At the vdW-DF3-opt1 level, Sc2Pt10SbAs (I4/mmm) shows a mixing enthalpy with respect to P4/mmm ScPt5Sb and P4/mmm ScPt5As of 12.29 meV atom⁻¹.